Simulation summary

ThI2Cl2 (space group C2/m) by r²SCAN+rVV10 => nearest neighbours (Th–Cl) 2.78 Å, nearest neighbours (Th–I) 2.95 Å
Ba$_5$Mg$_4$Ga (space group P4/mmm) by DFT (r2SCAN) => absorption of a small sphere in water (400 to 700 nm) 29 μm²/μm³, absorption of a small sphere in water (700 to 1350 nm) 9.8 μm²/μm³
EuNiAl$_9$ (space group P6$_3$/mmc) by DFT (r2SCAN) => mean Bader basin volume (Eu) 21.0 Å³, mean Bader basin volume (Ni) 30.0 Å³, mean Bader basin volume (Al) 15.9 Å³
SrAg$_2$SnSeS$_3$ (space group P1) by r²SCAN+rVV10 shifted to the HSE06 gap => refractive index at 589 nm (at 49° from a) 2.60, refractive index at 589 nm (at 39° from b) 2.90, refractive index at 589 nm (at 43° from c) 2.96